{"compound": "aqueous conversion of [MoO₂(C₂O₄)₂]²⁻ to [MoO₂(C₂HO₄)₂(C₂O₄)]²⁻ by uptake of one neutral C₂H₂O₄ molecule", "system": "ligand, in any protonation state: oxalate", "method": "PBE0-D3(BJ)/SMD//B3LYP-D4 with 12 explicit outer waters", "remark": "not checked against measurements, and ωB97M-V/SMD's mean absolute error on binding constants is 2.5 log units", "log10 equilibrium constant (25 °C)": -5.1}
{"compound": "unpassivated Si(111)-2×2 surface with silicon adatoms", "system": "reaction P(SiH3)3(g) → P(SiH3)2* + SiH3* (dissociative adsorption; P(SiH3)2 goes to the Si adatom and SiH3 to the Si rest atom) at an adatom and the nearest rest atom (bare Si and bare Si), in-plane supercell area 1.54 nm²", "method": "rev-vdW-DF2//r2SCAN+rVV10", "remark": "r2SCAN+rVV10 missed its lab check on barriers; a spin crossing wasn't calculated", "relative energy of the transition state (zero = separated reactants) [eV]": -0.81, "barrier for the reverse reaction [eV]": 1.46}
{"compound": "ferroelectric orthorhombic hafnium(IV) oxide", "system": "substitutional N on the O site paired with H in an interstitial position, charge -1, spin 1/2, on the O site with 3 Hf at a mean 2.10 Å, about C1 symmetry, nucleus: Hf with 7 O at 2.07 to 2.39 Å, 3.21 Å from the atom with the most spin", "method": "r2SCAN on HSE06 geometries", "remark": "this charge is never the stable one; the electron may be partly the host's own", "spin density integrated over the atom's Voronoi cell [electrons]": 0.216}
{"compound": "aqueous oxidation of the Si-C bond in Si(OH)F₂-CH₂SiH₃, a cluster model of SiC or SiCO, by peracetic acid", "system": "reactants plus 3 explicit H2O, etchant conc. 1 M, multistep oxidative route", "method": "r2SCAN-D4/SMD//B3LYP-D4", "remark": "this method missed its lab check; the change with temperature is unreliable", "decadic logarithm of the Eyring–Polanyi rate per bond in s⁻¹ at 80 °C with etchant at 1 mol dm⁻³": 0.3}
{"compound": "reactant complex of the gas-phase protolysis Pt(CH3)CpF2 + HF → PtCpF3 + CH4", "system": "spin-zero state", "method": "r2SCAN-D4//ωB97X-D3(BJ)", "remark": "not checked against measurements", "enthalpy relative to the separated reactants at 298 K [kJ mol⁻¹]": -67.2}
{"compound": "the gas-phase protolysis Rh(EtCp)(cod) + HI → Rh(cod)I + EtCpH", "system": "EtCpH: 1-ethylcyclopentadiene, cod: 1,5-cyclooctadiene", "method": "ωB97X-D3(BJ)", "new Rh–I bond length in the first product [Å]": 2.56, "BO_Mayer(Rh–I) of the new bond in product 1": 0.90, "Rh Hirshfeld charge (first product) [e]": 0.31, "length of the newly formed H–C bond in the second product [Å]": 1.11, "Mayer bond order between the newly bonded H and C atoms in the second product": 0.92}
{"compound": "the sublimation 1/2 Ga2(tBu)4(CH5N2)2(s) → GaC9H23N2(g) (CH5N2 has SMILES C[N-]N)", "system": "molecular crystal, space group P21/c, 2 formula units per primitive cell, hypothetical packing copied from the Al analogue, an ordered model of a disordered crystal", "method": "PBE0-D4//rev-vdW-DF2", "remark": "the same calculation in rev-vdW-DF2 missed its lab check on differences between like compounds", "static-lattice sublimation energy [kJ mol⁻¹]": 139.3, "subl. enthalpy (298 K) [kJ mol⁻¹]": 135.5}
{"compound": "single adsorbed aluminum atom on (111)-oriented copper strained 3% in biaxial tension", "method": "RPBE", "remark": "the same calculation in r2SCAN+rVV10 missed its lab check on metal adatoms", "adatom adsorption energy, E_ads = E(slab+atom) − E(slab) − E(atom) [eV]": -2.599}
{"compound": "the reaction Ni(iPr-amd)2* → Ni(iPr-amd)* + iPr-amd* on Al-terminated NiAl(100)", "system": "iPr-amd: N,N'-diisopropylacetamidinate", "method": "harmonic transition-state theory on rev-vdW-DF2", "remark": "this method missed its lab check on barriers; an adsorbed state has a lower form, perhaps behind a barrier; the path may rise further; only an estimate, as no saddle converged", "log10 k_fwd (s⁻¹) at 200 °C": 8.6, "log10 k_fwd (s⁻¹) at 300 °C": 9.2, "log10 k_fwd (s⁻¹) at 400 °C": 9.6}
{"compound": "N-covered Al(100) at a coverage of 0.8 N atoms/nm², starting from the clean surface", "system": "1.27 nm² slab cell", "method": "rev-vdW-DF2//r2SCAN+rVV10", "remark": "a rebuilt layer, which a real surface needn't reach; r2SCAN+rVV10 missed its lab check on level shifts", "work function [eV]": 4.42, "work function change relative to the unmodified surface [eV]": -0.02}
{"compound": "SiH₂I₂* → SiHI₂* + H* over Si-terminated NiSi₂(111) in the presence of 5.2 CH₂CHCH₂ per nm²", "system": "slab cell with a surface area of 1.15 nm²", "method": "rev-vdW-DF2", "remark": "this method missed its lab check on clean surfaces' barriers; the surface itself rearranges; the layer has a lower arrangement that the search missed; the search may have missed a lower arrangement of the layer; the barrier may be too low, as DFT didn't follow the whole path", "activation energy from the adsorbed reactant [eV]": 1.21}
{"compound": "precursor complex in the gas-phase ligand metathesis of TaH(CH₃O)₄ with AlH₃ giving TaH₂(CH₃O)₃ and AlH₂(CH₃O)", "system": "spin-zero state", "method": "ωB97X-D3(BJ)", "entropy relative to the separated reactants at 298 K and 1 bar [J/(mol K)]": -157.7, "r(Ta–Al) for the extra bond linking the two reactants [Å]": 2.85, "Mayer bond order (MBO) of the additional Ta–Al bond linking the reactants": 0.37, "r(H–Al) for the extra bond linking the two reactants [Å]": 1.68, "Mayer bond order (MBO) of the additional H–Al bond linking the reactants": 0.56, "total Hirshfeld charge of the reactant 1 fragment [e]": 0.13}